First-principles data

## Ru in place of one Pt atom 4.0 Å below the Si-terminated PtSi(011) surface, axes b < a < c
r2SCAN+rVV10 on rescaled rev-vdW-DF2 geometries results
remark: the same calculation in rev-vdW-DF2 missed its lab check on pure metals
substitution energy (Ru taken from solid Ru, Pt returned to solid Pt): -0.23 eV

## gas-phase EI fragmentation pathway ZrClBr + e⁻ → ZrCl + Br⁺ + 2e⁻
PBE0-D3(BJ)//ωB97X-D3(BJ) results
remark: not checked against measurements; a ground state's spin is unsure
thermochemical threshold energy at 0 K: 16.37 eV